Computed values

r²SCAN predicts that YMg3Bi3 in R3m, No. 160 has a magnetization M of 0.00 μB per atom.

HSE gives HfZrO4 (HZO) in P2_12_12, No. 18 a theoretical direct gap Eg^dir of 6.08 eV.

PBEsol, at 300 K with vibrations gives CuSi2P3 in Imm2, No. 44 a vibrationally corrected PBEsol equilibrium volume at 300 K of 17.81 Å³/atom.

GGA-PBE predicts that LiNbPtZn in F-43m has a V/N of 14.8 Å³/atom.

HSE gives SnGeI4 in P2_1/m, No. 11 a theoretical band gap of 1.71 eV.

r²SCAN gives RbTi2O2F5 in Pmm2 a formation enthalpy of -3.44 eV atom⁻¹.

phonons at Γ and the response to a field (r2SCAN) predicts that MgZnO2 in I4_1/amd, No. 141 (temperature: 300, bands: hse06, carriers: holes, doping: 19) has a total (electronic + ionic) dielectric constant passed to AMSET of 15.4 and an effective polar phonon energy of 72 meV.

r2SCAN+rVV10 gives Rb2AgAuBr6 in C2/m, No. 12 a theoretical band gap of 0.38 eV.

a learned potential, harmonic, on a structure that the potential relaxed and DFT didn't gives TlCaF3 in P4/nmm a MLIP-predicted lowest ω_opt(Γ) (< 0 if imaginary) of 38 cm⁻¹, a highest Γ-point phonon frequency without LO-TO splitting (machine-learning potential) of 419 cm⁻¹, a phonon ω_min over cell-doubling q (ML potential, < 0 if imaginary) of 19 cm⁻¹, a largest imaginary phonon frequency from a machine-learning potential (given as negative, 0 if none) of 0 cm⁻¹, a MLIP maximum phonon frequency of 445 cm⁻¹ and a MLIP-predicted mean phonon wavenumber of 211 cm⁻¹.

r2SCAN, with faces that a learned potential relaxed and DFT didn't gives tsumoite (bismuth monotelluride) a nanoparticle formation energy ΔEf at a size of 5 nm, using slab models relaxed only with a machine-learned interatomic potential of -0.116 eV atom⁻¹.

r²SCAN predicts that CaYPd4Au2 in I4/mmm, No. 139 has a crystal density of 11.15 g/cm^3, an energy relative to competing phases of 3 meV/atom, an energy of cohesion of 4.46 eV atom⁻¹ and a density of states at the Fermi level of 0.18 per eV per atom.

HSE predicts that Zn3SbBr3 in Pm, No. 6 has a theoretical direct gap Eg^dir of 1.53 eV.